calcite-type scandium borate (R3̄c, rhombohedral) | PBEsol | minimum optical phonon frequency ω_min at the Γ point (imaginary modes negative): 175.2 cm⁻¹ | average ε∞: 3.954 | zero-frequency electronic refractive index (directional average): 1.988 | double refraction (ne − no): -0.096; vs experiment: refractive index = 1.78 (calcite type, along c)
BaSr2Sn3O9 (P-3m1) | rigid-ion Morse (force field) | minimum optical phonon frequency ω_min at the Γ point (imaginary modes negative): 98.63 cm⁻¹
Zn₂CdCuO₄ (Amm2, orthorhombic) | PET-OMat-S (machine-learned potential) | minimum optical phonon frequency ω_min at the Γ point (imaginary modes negative): 34.50 cm⁻¹
Co2ZrSi6 (Immm) | SevenNet-l3i5 (machine-learned potential) | minimum optical phonon frequency ω_min at the Γ point (imaginary modes negative): 92.38 cm⁻¹
MgCu2-type Al₂Sc, (001) plane strained biaxially by +1.5% | WC | minimum optical phonon frequency ω_min at the Γ point (imaginary modes negative): 146.5 cm⁻¹
ordered ZnSe₀.₅Te₀.₅ (P3m1, trigonal), (0001) plane strained biaxially by +1% | PBEsol | minimum optical phonon frequency ω_min at the Γ point (imaginary modes negative): 44.25 cm⁻¹
Si3Sb4 (P31c) | PET-OMat-S (machine-learned potential) | minimum optical phonon frequency ω_min at the Γ point (imaginary modes negative): 37.50 cm⁻¹
PbCdSe₂ (R3̄m, rhombohedral) | MACE-MPA-0 (machine-learned potential) | minimum optical phonon frequency ω_min at the Γ point (imaginary modes negative): 44.89 cm⁻¹